Computed values

Formula  Space group  Case  Method  Remark  Atomic volume [Å^3/atom]
Sr2BaO3  No. 164  -  r2SCAN  -  18.5
Mn3HgTe4  Pm  -  r2SCAN+rVV10  not the ground state  32.5
LiAu  No. 198  -  HSE12  -  15.5
wurtzite-derived Mg2SbN3  -  -0.8% uniaxial strain along [001]  PBEsol  -  13.5